- orthorhombic FePt2Pd [Pmmm]: rVV10 magnetocrystalline anisotropy energy (MAE, easy axis positive) -0.290 meV atom⁻¹, K_MCA (> 0 for an easy axis) -3.064 MJ/m³, atomic orbital magnetic moment (most magnetic element) 0.074 μ_B, Voigt-Reuss-Hill Poisson ratio ν_VRH 0.344, aggregate compressional wave velocity V_P 4.350 km s⁻¹, shear sound speed (polycrystalline) 2.121 km s⁻¹
- tetragonal CrAu2 [I4/mmm], +1.2% uniaxial deformation along [001]: LDA (remark: doubtful) magnetocrystalline anisotropy energy (MAE, easy axis positive) -0.030 meV atom⁻¹, K_MCA (> 0 for an easy axis) -0.307 MJ/m³